According to r2SCAN meta-GGA, chromium dihydride [I4/mmm, #139] has a Drude plasma frequency of 2.57 eV, a square root of the mean-square Fermi velocity of 3.01 ×10⁵ m/s, an electrical resistivity times electron MFP of 24.5 ×10⁻¹⁶ Ω m², a minimum plasma frequency of 2.47 eV, a highest plasma frequency ω_p in any direction of 2.78 eV and a figure of merit ρλ along the optimal transport axis of 18.7 ×10⁻¹⁶ Ω m².